Calculated properties

HgPbCsF3 (P4mm) was studied in HSE06 with spin-orbit coupling, where its Eg (HSE06+SOC) equals 1.73 eV, its VBM spin splitting (HSE06) equals 0.000 meV, its VBM Rashba splitting coefficient calculated with HSE06 equals 0.00 eV Å, its spin splitting at the bottom of the conduction band with the HSE06 hybrid functional equals 2 meV, its αR (CBM, HSE06) equals 0.19 eV Å and its valley splitting at the valence band maximum (HSE06) equals 0.000 meV.